{"compound": "BeHg3Te4", "space_group": "No. 156", "method": "DFT (PBEsol)", "elastic constant C44 [GPa]": 14.18, "Poisson's ratio (Hill average)": 0.342, "longitudinal speed of sound in a polycrystal [km/s]": 2.953, "transverse speed of sound in a polycrystal [km/s]": 1.446, "elastic Debye temperature [K]": 153.4}
{"compound": "CuO2P2Y2Zn", "space_group": "No. 115", "method": "MACE-MPA-0 (machine-learned potential)", "elastic constant C44 [GPa]": 29.47, "Poisson's ratio (Hill average)": 0.320, "longitudinal speed of sound in a polycrystal [km/s]": 5.559, "transverse speed of sound in a polycrystal [km/s]": 2.858, "elastic Debye temperature [K]": 380.3}